{"formula": "Ca3Ga3Si2SbO14", "sg": "P321", "xc": "HSE06", "volume [Å³/atom]": 12.4}
{"formula": "tetragonal CoNi3", "sg": "P4/nmm", "xc": "r²SCAN", "remark": "without LO-TO splitting", "highest zone-center phonon frequency [cm-1]": 296}